Crystal, Symmetry, Case, Theory, Result
trigonal Ca3Al4Sn2, "P31m, No. 157", "magnesium replacing tin, 1/6 substitution", OFR2, density of states within about 0.4 eV of the Fermi energy 0.370 states/eV per atom
ScZr3Cu4, P4/mmm, "(110) surface, 9.1 Å film", DFT-HSE06, WF 3.6 eV
monoclinic Nb2NiGe2, "C2/m, No. 12", -, DFT-r2SCAN, ΔEf -0.5 eV/atom
hexagonal Hf2Zr7, "P-62m, No. 189", "tantalum replacing zirconium (11-fold site), 1/21 substitution", DFT-r2SCAN, a-axis lattice constant 8.719 Å; lattice parameter c 3.131 Å; average distance from the dopant site to its 11 nearest neighbors 3.110 Å; change in average atomic volume -0.902 %
tetragonal MnCo3Al2, "P4/mmm, No. 123", -, PBEsol+DMFT, largest screened d-shell local moment in the paramagnetic phase 3.206 Bohr magnetons; highest instantaneous on-site magnetic moment of the d electrons 3.439 Bohr magnetons
MgVO3, Cmcm, "(010) surface, 10.1 Å film", DFT-PBEsol, maximum local spin moment 0.782 Bohr magnetons
(010)-oriented monoclinic Ag4SiSe4 surface, "Cm, No. 8", 17.6 Å thick film, DFT-r2SCAN, surface energy per unit area 0.2 J/m²
(110)-oriented tetragonal ordered Sr0.8Ca0.2O surface, "I4/m, No. 87", 5.6 Å thick film, DFT-PBEsol, ionization energy 3.4 eV
scheelite-type SrMoO4, "I41/a, No. 88", "antimony replacing molybdenum, 1/4 substitution", SCAN+rVV10, total spin magnetic moment of the cell 1 Bohr magnetons; maximum local spin moment 0.170 Bohr magnetons
C14 TiZn2, "P63/mmc, No. 194", "gallium replacing zinc (12-fold site), 1/24 substitution", BLYP, density of states within about 0.4 eV of the Fermi energy 0.743 states/eV per atom; spin polarization near EF -14.79 %; maximum local spin moment 1.004 Bohr magnetons
KScSe2, R-3m, "(11-20) surface, 5.9 Å film", HISS, E_vac − E_CBM 2.4 eV
Ti2As, Pnma, "Sn substituting for As, 1 in 8", DFT-HSE06, ΔE_sub 2.5 eV